According to MACE-MPA-0 (machine-learned potential), scheelite-type WBaO4 has a volume of 17.6 Å3/atom.
At the HSE06 hybrid DFT level, Nb4AlGeC2 (P-6m2) shows a c33 of 302.9 GPa, a c44 of 169.8 GPa and a ν_VRH of 0.257.